compound, system, functional, minimum Na–As interatomic distance in charge state 0 [angstrom], off-center displacement of Na (charge state 0) [angstrom], minimum Na–As interatomic distance in charge state -1 [angstrom], off-center displacement of Na (charge state -1) [angstrom], minimum Na–As interatomic distance in charge state -2 [angstrom], off-center displacement of Na (charge state -2) [angstrom]
luzonite-type Ga0.75Al0.25As, "sodium substituting for aluminum (Na_Al), an ordered alloy", DD-RSH-CAM, 2.70, 0.46, 2.64, 0.43, 2.59, 0.02